DFT results

The band of the symmetric Si-C stretch of CH3 bonded to Mo and Si (one mode per cell) at the reacting site before the step F* + SiMe3* → SiMe3F (earlier: SiMe3F dissociates at its bond to F) on bare (110)-oriented Mo (cell area 1.1 nm²) was studied in DFT-PBEsol, where its mean length of the stretching bonds equals 1.921 Å.
Within DFT-r2SCAN, the metal atom (of those within 4 Å) whose 1s level changes most at interstitial H (charge +1) in amorphous oxide with a metal composition of In:Ga:Zn = 1:4:1 (remark: such values missed their lab check; a learned potential made the glass; some sites include a lasting rearrangement of the glass) is found to have a size of the quadrupole coupling C_Q of ⁷¹Ga (highest of 24 sites where that is Ga) of 38.1 MHz, a scatter (1σ) of the size of the quadrupole coupling C_Q of ⁷¹Ga (over 24 sites where that is Ga) of 6.0 MHz, a size of the quadrupole coupling C_Q of ⁷¹Ga (mean over the 15 sites where it's bonded to 4 O) of 18.7 MHz and a size of the quadrupole coupling C_Q of ⁷¹Ga (mean over the 9 sites where it's bonded to 5 O) of 20.3 MHz.
Within RPBE-D3(0) on r²SCAN+rVV10 geometries, one F atom on free-standing monolayer h-BN with a single B vacancy whose 3 rim atoms are replaced by O (at the transition state for passing through) (remark: bonds of the sheet break open) is found to have a net spin moment of 1 μB.
Mg on Ga's site next to Mn on Ga's site in wurtzite GaN (space group P63mc) (charge -1, spin 2, about Cs symmetry, nucleus: Ga with 4 N at 1.92 to 1.95 Å, 3.21 Å from the atom with the most spin, mean of 2 alike) was studied in DD-PBE0 on HSE06 geometries (remark: the isotropic part lacks core polarization), where its isotropic ⁶⁹Ga hyperfine coupling a equals 13.9 MHz and its axial ⁶⁹Ga hyperfine coupling b (A∥ = a + 2b) equals 0.93 MHz.